DFT results

r²SCAN+D3(BJ) run on trigonal TaW₃S₃Se₅ (space group P3m1, No. 156), neutral W vacancy defect (next to 3 S and 3 Se), periodic cell with 36 atoms finished: average displacement of first-nearest-neighbor atoms away from the defect site = 0.045 angstrom, largest displacement magnitude among host-lattice atoms = 0.162 angstrom
MACE-MPA-0 (machine-learned potential) run on Ni3Si (space group Pm-3m), Au substituting for Si, 1 in 8 finished: substitution energy = 2.4 eV
HISS run on rhombohedral SrAu₂In (space group R3̄m, No. 166) finished: near-Fermi-level density of states (DOS, window half-width ≈ 0.4 eV) = 0.371 states/eV per atom
LDA run on orthorhombic SnIn₂GeP₄ (space group Fmm2, No. 42), neutral P vacancy defect (site 1 of 2), periodic cell with 32 atoms finished: near-Fermi-level density of states (DOS, window half-width ≈ 0.4 eV) = 0.181 states/eV per atom
r²SCAN run on orthorhombic ZnSnSiO₅ (space group Amm2, No. 38), neutral Sn vacancy defect, periodic cell with 48 atoms finished: highest spin magnetic moment among all atomic sites = 0.151 μB
LDA run on tetragonal YZnNiGe₂ (100) surface (space group I4̄m2, No. 119), d_slab = 6.0 Å (remark: doubtful: it includes the strain energy of another functional's geometry) finished: surface energy per unit area = 1.5 J m⁻²
mBEEF run on orthorhombic Ni₂SnSb (space group Pbcm, No. 57) finished: near-Fermi-level density of states (DOS, window half-width ≈ 0.4 eV) = 0.474 states/eV per atom
PBEsol run on trigonal GaAl₂P₃ (space group P3m1, No. 156), neutral P vacancy defect (next to 4 Al), periodic cell with 24 atoms (remark: doubtful: the moment doesn't fit the electron count, so bands are partly filled on this k-mesh) finished: net magnetic moment of the simulation cell (spin only) = 0.776 μB, highest spin magnetic moment among all atomic sites = 0.042 μB
HSE06 run on dimanganese arsenide, (110) slab, ≈8 Å thick, Mn → Cu substitution at the outermost Mn sites finished: calculated band gap = 0.0 eV
r²SCAN run on monoclinic Mg₂B (space group C2/m, No. 12), P at the B position, 1 out of 18 finished: substitution energy = 0.1 eV
r²SCAN+SOC run on RuPt3 (space group P4/mmm), (110) surface, 9.7 Å film finished: surface energy per unit area = 2.4 J m⁻²
r²SCAN run on YSc2Ti3Pt3 (space group Amm2) finished: atomic volume = 19 A^3/atom